crystal & space group & method & result & lab value \\
\hline
C$_4$CuRbSr & Pmm2, #25 & HSE06 & theoretical min. direct gap 2.32 eV; ρ 3.42 g/cm3 & - \\
ZnI$_2$ (zinc(II) iodide) & P6$_3$mc, #186 & HSE06 & theoretical min. direct gap 1.86 eV & ZnI2 (I41/acd): band gap 4.75 eV \\
Li$_6$S$_9$Sb$_4$ & C2/m, #12 & HSE06 & theoretical min. direct gap 0.77 eV & - \\
Ba$_2$FeO$_6$Os & Fm$\bar{3}$m, #225 & r²SCAN+U & theoretical min. direct gap 0.95 eV & - \\
Br$_2$P$_4$Si$_4$Zn & P$\bar{3}$m1, #164 & HSE06 & theoretical min. direct gap 2.64 eV & - \\
Ba$_2$ISb & R$\bar{3}$m, #166 & HSE06 & theoretical min. direct gap 1.60 eV & - \\
ordered Cs$_{0.5}$Na$_{0.5}$HSe & I4/m, #87 & HSE06 & theoretical min. direct gap 3.96 eV & - \\
Mn$_7$O$_{12}$ & C2/m, #12 & r2SCAN & theoretical min. direct gap 1.16 eV & - \\
AuCl$_7$Te & P$\bar{1}$, #2 & HSE06 & theoretical min. direct gap 2.90 eV & - \\
Br$_2$Cs$_4$Pd & I$\bar{4}$2d, #122 & HSE06 & theoretical min. direct gap 1.78 eV & - \\
MoN$_4$Zn$_3$ & I$\bar{4}$2m, #121 & HSE06 & theoretical min. direct gap 2.95 eV & - \\
Mn2GeO6 & P-31m & r2SCAN & theoretical min. direct gap 1.70 eV & - \\